Simulation summary

Calculations on an O atom (neighbours Ga at 1.96 Å (which has 4 O), In at 2.22 Å (5 O), In at 2.27 Å (5 O), In at 2.30 Å (6 O); 2.42 Å from the defect) at an O vacancy (charge +2; the missing O was bonded to 4 In; nearest metals In at 2.2 Å, In at 2.4 Å, In at 2.6 Å, Ga at 2.7 Å and In at 2.8 Å) in amorphous phase of In-Ga-Zn-O with 2:3:1 cation stoichiometry with r2SCAN with half a core hole (remark: such values missed their lab check; a learned potential made the glass) yield an O K-edge absorption onset shift relative to the same atom without the defect of 0.09 eV and an O K-edge absorption centroid shift relative to the same atom without the defect of -0.09 eV.
With r2SCAN with a full core hole, we obtain for an O atom (of a hydroxyl; neighbours In at 2.12 Å (which has 5 O), Zn at 2.17 Å (5 O), In at 2.37 Å (6 O); H at 0.973 Å; 0.97 Å from the defect) at interstitial H (charge +1; as a hydroxyl; nearest metals Ga at 2.6 Å, Zn at 2.7 Å, In at 2.7 Å, In at 3.0 Å and In at 3.0 Å) in a-InGaZnO$_{4}$ (cooling rate 270 K/ps) (remark: such values missed their lab check; a learned potential made the glass; includes a lasting rearrangement of the glass) an O K-edge absorption onset shift relative to the same atom without the defect of 1.41 eV and an O K-edge absorption centroid shift relative to the same atom without the defect of 1.01 eV.
With r2SCAN with half a core hole, we obtain for an O atom (neighbours Zn at 1.96 Å (which has 4 O), Zn at 2.04 Å (4 O), Zn at 2.05 Å (4 O), In at 2.14 Å (5 O); 2.43 Å from the defect) at an O vacancy (charge +2; the missing O was bonded to 1 In and 3 Zn; nearest metals Zn at 1.8 Å, Zn at 2.0 Å, Zn at 2.2 Å, In at 2.4 Å and Ga at 3.5 Å) in amorphous phase of In-Ga-Zn-O with 1:1:4 cation stoichiometry (remark: such values missed their lab check; a learned potential made the glass) an O K-edge absorption onset shift relative to the same atom without the defect of -0.59 eV and an O K-edge absorption centroid shift relative to the same atom without the defect of -0.03 eV.
With LAK with a full core hole on r2SCAN geometries, we obtain for an O atom (neighbours In at 2.08 Å (which has 5 O), In at 2.11 Å (5 O), In at 2.18 Å (6 O); 2.24 Å from the defect) at an O vacancy (charge +2; the missing O was bonded to 3 In; nearest metals In at 2.2 Å, In at 2.3 Å, In at 2.5 Å, In at 3.4 Å and In at 3.4 Å) in amorphous In-Ga-O with In:Ga = 2:1 (remark: such values missed their lab check; a learned potential made the glass) an O K-edge absorption onset shift relative to the same atom without the defect of -0.06 eV and an O K-edge absorption centroid shift relative to the same atom without the defect of 0.40 eV.
With r2SCAN with half a core hole, we obtain for an O atom (neighbours Ga at 1.81 Å (which has 4 O), Zn at 1.87 Å (3 O), In at 2.08 Å (5 O); 2.71 Å from the defect) at an O vacancy (charge 0; the missing O was bonded to 1 In, 1 Ga and 1 Zn; nearest metals Ga at 1.7 Å, In at 1.8 Å, Zn at 1.9 Å, Ga at 3.7 Å and In at 4.0 Å) in amorphous phase of In-Ga-Zn-O with 1:2:1 cation stoichiometry (remark: such values missed their lab check; a learned potential made the glass) an O K-edge absorption onset shift relative to the same atom without the defect of 0.06 eV and an O K-edge absorption centroid shift relative to the same atom without the defect of -0.07 eV.
With r2SCAN with half a core hole, we obtain for the O atom (of those within 4 Å) whose 1s level changes most at an O vacancy (charge +2) in amorphous In-Ga-Zn oxide (In:Ga:Zn = 3:2:1) (remark: such values missed their lab check; a learned potential made the glass; some sites aren't minima in HSE06; some sites include a lasting rearrangement of the glass) an avg. O K-edge XAS ΔE$_{onset}$ (36 sites, ref. same atom without defect) of -0.24 eV, a shift in the O K-edge onset energy relative to the same atom in the defect-free structure, lowest value among 36 sites of -1.76 eV, a change in onset energy of an atom's O K-edge absorption on introducing the defect, highest of 36 sites of 0.70 eV, a 1σ scatter of the energy shift of the O K-edge XAS onset over 36 sites of 0.50 eV, an O K-edge onset shift relative to the same atom without the defect, averaged over the 4 sites bonded to 2 In and 1 Ga of -0.35 eV and a mean change in the O K-edge absorption threshold of each atom on introducing the defect, over the 5 O atoms bonded to 2 In, 1 Ga and 1 Zn of 0.06 eV.
Calculations on an O atom (neighbours Ga at 1.86 Å (which has 5 O), Ga at 1.93 Å (5 O), In at 2.44 Å (6 O); 2.87 Å from the defect) at an O vacancy (charge +2; the missing O was bonded to 1 In and 2 Ga; nearest metals Ga at 2.1 Å, Ga at 2.4 Å, Ga at 2.8 Å, In at 3.2 Å and Ga at 3.4 Å) in amorphous In-Ga-O with In:Ga = 1:2 with r2SCAN with half a core hole (remark: such values missed their lab check; a learned potential made the glass; includes a lasting rearrangement of the glass) yield an O K-edge absorption onset shift relative to the same atom without the defect of -0.67 eV and an O K-edge absorption centroid shift relative to the same atom without the defect of -0.34 eV.
With LAK with a full core hole on r2SCAN geometries, we obtain for an O atom (neighbours Zn at 1.95 Å (which has 4 O), Ga at 2.15 Å (5 O), In at 2.18 Å (6 O), In at 2.24 Å (6 O); 3.5 Å from the defect) at an O vacancy (charge 0; the missing O was bonded to 2 Ga and 1 Zn; nearest metals Ga at 1.3 Å, Zn at 1.9 Å, Ga at 2.7 Å, Zn at 2.8 Å and In at 3.4 Å) in amorphous phase of In-Ga-Zn-O with 2:1:2 cation stoichiometry (remark: such values missed their lab check; a learned potential made the glass; includes a lasting rearrangement of the glass) an O K-edge absorption onset shift relative to the same atom without the defect of 0.15 eV and an O K-edge absorption centroid shift relative to the same atom without the defect of -0.10 eV.
Calculations on an O atom (neighbours Zn at 1.95 Å (which has 4 O), Zn at 1.99 Å (4 O), In at 2.14 Å (5 O), In at 2.52 Å (6 O); 3.9 Å from the defect) at an O vacancy (charge +2; the missing O was bonded to 4 In; nearest metals In at 2.3 Å, In at 2.4 Å, In at 2.5 Å, In at 2.8 Å and Zn at 3.4 Å) in amorphous In-Zn-O with In:Zn = 2:1 with r2SCAN with a full core hole (remark: such values missed their lab check; a learned potential made the glass) yield an O K-edge absorption onset shift relative to the same atom without the defect of 0.08 eV and an O K-edge absorption centroid shift relative to the same atom without the defect of 0.00 eV.
With r2SCAN with half a core hole, we obtain for an O atom (of a hydroxyl; neighbours Zn at 2.04 Å (which has 4 O), Zn at 2.05 Å (4 O), In at 2.14 Å (5 O); H at 0.979 Å; 0.98 Å from the defect) at interstitial H (charge +1; as a hydroxyl; nearest metals In at 2.5 Å, Zn at 2.5 Å, Zn at 2.6 Å, Zn at 2.8 Å and Zn at 2.8 Å) in amorphous In-Zn oxide (In:Zn = 1:5) (remark: such values missed their lab check; a learned potential made the glass; includes a lasting rearrangement of the glass) an O K-edge absorption onset shift relative to the same atom without the defect of 2.16 eV and an O K-edge absorption centroid shift relative to the same atom without the defect of 1.64 eV.